{"compound": "the aqueous equilibrium C3H6NO3⁻ ⇌ C3H5NO3²⁻ + H⁺", "system": "ligand, in any protonation state: L-serinate", "method": "LC-ωPBE-D3(BJ)/SMD//B3LYP-D4 with no outer waters and a literature proton hydration energy", "remark": "the same calculation in ωB97M-V/SMD missed its lab check; the method's mean absolute error on like measurements is 3.8 log units", "acid dissociation exponent at 25 °C": 26.8}
{"compound": "aqueous equilibrium [Zr(H2O)8]⁴⁺ ⇌ [Zr(OH)(H2O)6]³⁺ + H2O + H⁺", "method": "r²SCAN-D4/SMD//B3LYP-D4 with 12 explicit outer waters", "remark": "the same calculation in ωB97M-V/SMD missed its lab check; the method's mean absolute error on like measurements is 2.6 log units; a structure keeps a stray imaginary mode", "acid dissociation exponent at 25 °C": -3.3}
{"compound": "aqueous equilibrium [In(C10H12N2O8)(H2O)2]⁻ ⇌ [In(C10H12N2O8)(OH)]²⁻ + H2O + H⁺", "system": "ligand, in any protonation state: ethylenediaminetetraacetate", "method": "r²SCAN-D4/SMD//B3LYP-D4 with 12 explicit outer waters", "remark": "the same calculation in ωB97M-V/SMD missed its lab check; the method's mean absolute error on like measurements is 2.6 log units", "acid dissociation exponent at 25 °C": 5.3}
{"compound": "reaction [PdCl2(H2O)2](aq) ⇌ [PdCl2(OH)(H2O)]⁻(aq) + H⁺(aq)", "method": "PBE0-D3(BJ)/SMD//B3LYP-D4 with no outer waters and a literature proton hydration energy", "remark": "the same calculation in ωB97M-V/SMD missed its lab check; the method's mean absolute error on like measurements is 4.1 log units", "acid dissociation exponent at 25 °C": 7.5}
{"compound": "[CoCl2(H2O)4] = [CoCl2(OH)(H2O)2]⁻ + H2O + H⁺ in water", "method": "ωB97M-V/C-PCM//B3LYP-D4 with no outer waters and a literature proton hydration energy", "remark": "the same calculation in ωB97M-V/SMD missed its lab check", "acid dissociation exponent at 25 °C": 10.7}
{"compound": "aqueous-phase deprotonation [La(OH)(H2O)7]²⁺ → [La(OH)2(H2O)5]⁺ + H⁺ + H2O", "method": "PBE0-D3(BJ)/SMD//B3LYP-D4 with no outer waters and a literature proton hydration energy", "remark": "the same calculation in ωB97M-V/SMD missed its lab check; the method's mean absolute error on like measurements is 4.1 log units", "acid dissociation exponent at 25 °C": 13.9}
{"compound": "proton dissociation step [Al(C2HO4)(H2O)4]^2+ <=> [Al(C2O4)(H2O)4]^+ + H^+ in water", "system": "ligand, in any protonation state: oxalate", "method": "r²SCAN-D4/SMD//B3LYP-D4 with no outer waters and a literature proton hydration energy", "remark": "the same calculation in ωB97M-V/SMD missed its lab check; the method's mean absolute error on like measurements is 4.0 log units", "acid dissociation exponent at 25 °C": -7.5}
{"compound": "H⁺ dissociation from C9H8NO⁺ (the conjugate acid of C9H7NO) in aqueous medium", "system": "ligand, in any protonation state: 8-hydroxyquinolinate", "method": "PBE0-D3(BJ)/SMD//B3LYP-D4 with no outer waters and a literature proton hydration energy", "remark": "the same calculation in ωB97M-V/SMD missed its lab check; the method's mean absolute error on like measurements is 3.8 log units", "acid dissociation exponent at 25 °C": 4.3}
{"compound": "ionization of neutral MoO2Cl(OH)(H2O)2 in water yielding the MoO3Cl⁻ anion, H⁺ and 2 H2O", "method": "ωB97M-V/C-PCM//B3LYP-D4 with no outer waters and a literature proton hydration energy", "remark": "the same calculation in ωB97M-V/SMD missed its lab check", "acid dissociation exponent at 25 °C": -3.2}
{"compound": "H⁺ release from aqueous [Co(OH)(H2O)5]⁺ to form dissolved [Co(OH)2(H2O)4]", "method": "r²SCAN-D4/SMD//B3LYP-D4 with no outer waters and a literature proton hydration energy", "remark": "the same calculation in ωB97M-V/SMD missed its lab check; the method's mean absolute error on like measurements is 4.0 log units", "acid dissociation exponent at 25 °C": 12.7}
{"compound": "proton dissociation step [CeCl(H2O)7]^3+ <=> [CeCl(OH)(H2O)6]^2+ + H^+ in water", "method": "ωB97M-V/SMD//B3LYP-D4 with 12 explicit outer waters", "remark": "this method missed its lab check; the method's mean absolute error on like measurements is 1.6 log units", "acid dissociation exponent at 25 °C": 0.3, "standard Gibbs free energy change for the reaction at 25 °C [kJ/mol]": 1.7}
{"compound": "acid dissociation [CoF3(H2O)3]⁻ ⇌ [CoF3(OH)(H2O)2]²⁻ + H⁺ in aqueous solution", "method": "ωB97M-V/SMD//B3LYP-D4 with 12 explicit outer waters", "remark": "this method missed its lab check; the method's mean absolute error on like measurements is 1.6 log units", "acid dissociation exponent at 25 °C": 16.2, "standard Gibbs free energy change for the reaction at 25 °C [kJ/mol]": 92.7}
{"compound": "the aqueous equilibrium [Ru(OH)2(H2O)4]⁺ ⇌ [Ru(OH)3(H2O)3] + H⁺", "method": "r²SCAN-D4/SMD//B3LYP-D4 with 12 explicit outer waters", "remark": "the same calculation in ωB97M-V/SMD missed its lab check; the method's mean absolute error on like measurements is 2.6 log units", "acid dissociation exponent at 25 °C": 6.6}
{"compound": "H⁺ release from aqueous [Mn(H2PO4)(H2O)5]⁺ to form dissolved [Mn(HPO4)(H2O)5]", "system": "ligand, in any protonation state: phosphate", "method": "ωB97M-V/C-PCM//B3LYP-D4 with no outer waters and a literature proton hydration energy", "remark": "the same calculation in ωB97M-V/SMD missed its lab check", "acid dissociation exponent at 25 °C": 6.4}
{"compound": "dissociation of [Pb(C2H3N3)(H2O)5]²⁺ into [Pb(C2H2N3)(H2O)3]⁺, H⁺ and 2 H2O in water", "system": "ligand, in any protonation state: 1,2,4-triazole", "method": "DLPNO-CCSD(T)/CBS//B3LYP-D4 plus ωB97M-V/SMD solvation with no outer waters and a literature proton hydration energy", "remark": "the same calculation in ωB97M-V/SMD missed its lab check; the method's mean absolute error on like measurements is 4.4 log units", "acid dissociation exponent at 25 °C": 3.3}
{"compound": "proton dissociation step [Al(H2O)6]^3+ <=> [Al(OH)(H2O)5]^2+ + H^+ in water", "method": "r²SCAN-D4/SMD//B3LYP-D4 with 12 explicit outer waters", "remark": "the same calculation in ωB97M-V/SMD missed its lab check; the method's mean absolute error on like measurements is 2.6 log units", "acid dissociation exponent at 25 °C": 1.9}
{"compound": "proton dissociation step [Ga(NH3)(H2O)5]^3+ <=> [Ga(NH3)(OH)(H2O)4]^2+ + H^+ in water", "method": "ωB97M-V/SMD//B3LYP-D4 with 12 explicit outer waters", "remark": "this method missed its lab check; the method's mean absolute error on like measurements is 1.6 log units", "acid dissociation exponent at 25 °C": 2.9, "standard Gibbs free energy change for the reaction at 25 °C [kJ/mol]": 16.4}
{"compound": "the aqueous equilibrium [Hf(C2H3O2)(OH)3(H2O)3] ⇌ [Hf(C2H3O2)(OH)4(H2O)]⁻ + H2O + H⁺", "system": "ligand, in any protonation state: acetate", "method": "PBE0-D3(BJ)/SMD//B3LYP-D4 with 12 explicit outer waters", "remark": "the same calculation in ωB97M-V/SMD missed its lab check; the method's mean absolute error on like measurements is 2.2 log units", "acid dissociation exponent at 25 °C": 3.6}
{"compound": "reaction [Co(C4H4O6)(H2O)3](aq) ⇌ [Co(C4H3O6)(H2O)3]⁻(aq) + H⁺(aq)", "system": "ligand, in any protonation state: L-tartrate", "method": "ωB97M-V/SMD//B3LYP-D4 with no outer waters and a literature proton hydration energy", "remark": "this method missed its lab check; the method's mean absolute error on like measurements is 4.1 log units", "acid dissociation exponent at 25 °C": 10.6, "standard Gibbs free energy change for the reaction at 25 °C [kJ/mol]": 60.7}
{"compound": "reaction [RuF(OH)3(H2O)2](aq) ⇌ [RuF(OH)4(H2O)]⁻(aq) + H⁺(aq)", "method": "PBE0-D3(BJ)/SMD//B3LYP-D4 with no outer waters and a literature proton hydration energy", "remark": "the same calculation in ωB97M-V/SMD missed its lab check; the method's mean absolute error on like measurements is 4.1 log units", "acid dissociation exponent at 25 °C": 8.1}
{"compound": "the aqueous equilibrium C2H7O7P2⁻ ⇌ C2H6O7P2²⁻ + H⁺", "system": "ligand, in any protonation state: 1-hydroxyethane-1,1-diphosphonate", "method": "r²SCAN-D4/SMD//B3LYP-D4 with no outer waters and a literature proton hydration energy", "remark": "the same calculation in ωB97M-V/SMD missed its lab check; the method's mean absolute error on like measurements is 3.4 log units", "acid dissociation exponent at 25 °C": 6.9}
{"compound": "the aqueous equilibrium [Co(C2H8N2)(H2O)4]²⁺ ⇌ [Co(C2H8N2)(OH)(H2O)2]⁺ + H2O + H⁺", "system": "ligand, in any protonation state: ethylenediamine", "method": "PBE0-D3(BJ)/SMD//B3LYP-D4 with no outer waters and a literature proton hydration energy", "remark": "the same calculation in ωB97M-V/SMD missed its lab check; the method's mean absolute error on like measurements is 4.1 log units", "acid dissociation exponent at 25 °C": 11.9}
{"compound": "proton dissociation step [Ru(NH3)(H2O)5]^3+ <=> [Ru(NH3)(OH)(H2O)4]^2+ + H^+ in water", "method": "ωB97M-V/SMD//B3LYP-D4 with no outer waters and a literature proton hydration energy", "remark": "this method missed its lab check; the method's mean absolute error on like measurements is 4.1 log units", "acid dissociation exponent at 25 °C": -6.8, "standard Gibbs free energy change for the reaction at 25 °C [kJ/mol]": -38.6}
{"compound": "loss of H⁺ and H2O from [Ga(C6H6O7)(H2O)4]⁺ to give [Ga(C6H5O7)(H2O)3] in water", "system": "ligand, in any protonation state: citrate", "method": "ωB97M-V/C-PCM//B3LYP-D4 with no outer waters and a literature proton hydration energy", "remark": "the same calculation in ωB97M-V/SMD missed its lab check", "acid dissociation exponent at 25 °C": -3.4}
{"compound": "acid dissociation [AsO2(OH)2]⁻ ⇌ [AsO3(OH)]²⁻ + H⁺ in aqueous solution", "method": "DLPNO-CCSD(T)/CBS//B3LYP-D4 plus ωB97M-V/SMD solvation with no outer waters and a literature proton hydration energy", "remark": "the same calculation in ωB97M-V/SMD missed its lab check; the method's mean absolute error on like measurements is 4.4 log units", "acid dissociation exponent at 25 °C": 14.5}
{"compound": "aqueous-phase deprotonation [Cu(C2H7NO)(H2O)4]²⁺ → [Cu(C2H7NO)(OH)(H2O)2]⁺ + H⁺ + H2O", "system": "ligand, in any protonation state: ethanolamine", "method": "r²SCAN-D4/SMD//B3LYP-D4 with no outer waters and a literature proton hydration energy", "remark": "the same calculation in ωB97M-V/SMD missed its lab check; the method's mean absolute error on like measurements is 4.0 log units", "acid dissociation exponent at 25 °C": 5.9}
{"compound": "reaction [Sc(OH)3(H2O)3](aq) ⇌ [Sc(OH)4(H2O)2]⁻(aq) + H⁺(aq)", "method": "ωB97M-V/SMD//B3LYP-D4 with 12 explicit outer waters", "remark": "this method missed its lab check; the method's mean absolute error on like measurements is 1.6 log units", "acid dissociation exponent at 25 °C": 10.3, "standard Gibbs free energy change for the reaction at 25 °C [kJ/mol]": 58.8}
{"compound": "proton dissociation step [Fe(C6H5O2)(H2O)4]^2+ <=> [Fe(C6H4O2)(H2O)4]^+ + H^+ in water", "system": "ligand, in any protonation state: catecholate", "method": "PBE0-D3(BJ)/SMD//B3LYP-D4 with 12 explicit outer waters", "remark": "the same calculation in ωB97M-V/SMD missed its lab check; the method's mean absolute error on like measurements is 2.2 log units; a ligand is largely a radical, so the oxidation state is only formal", "acid dissociation exponent at 25 °C": -4.5}
{"compound": "aqueous equilibrium [Ce(NH3)(H2O)8]³⁺ ⇌ [Ce(NH3)(OH)(H2O)6]²⁺ + H2O + H⁺", "method": "ωB97M-V/C-PCM//B3LYP-D4 with no outer waters and a literature proton hydration energy", "remark": "the same calculation in ωB97M-V/SMD missed its lab check", "acid dissociation exponent at 25 °C": 1.6}
{"compound": "the aqueous equilibrium [Pd(NH2OH)(H2O)3]²⁺ ⇌ [Pd(NH2OH)(OH)(H2O)2]⁺ + H⁺", "system": "ligand, in any protonation state: hydroxylamine", "method": "r²SCAN-D4/SMD//B3LYP-D4 with 12 explicit outer waters", "remark": "the same calculation in ωB97M-V/SMD missed its lab check; the method's mean absolute error on like measurements is 2.6 log units; a structure keeps a stray imaginary mode", "acid dissociation exponent at 25 °C": 1.9}
{"compound": "the aqueous equilibrium [VO3(OH)]²⁻ ⇌ [VO4]³⁻ + H⁺", "method": "ωB97M-V/C-PCM//B3LYP-D4 with no outer waters and a literature proton hydration energy", "remark": "the same calculation in ωB97M-V/SMD missed its lab check", "acid dissociation exponent at 25 °C": 34.3}
{"compound": "the aqueous equilibrium [Ni(C6H5N3)(H2O)5]²⁺ ⇌ [Ni(C6H4N3)(H2O)5]⁺ + H⁺", "system": "ligand, in any protonation state: benzotriazole", "method": "PBE0-D3(BJ)/SMD//B3LYP-D4 with no outer waters and a literature proton hydration energy", "remark": "the same calculation in ωB97M-V/SMD missed its lab check; the method's mean absolute error on like measurements is 4.1 log units", "acid dissociation exponent at 25 °C": 7.2}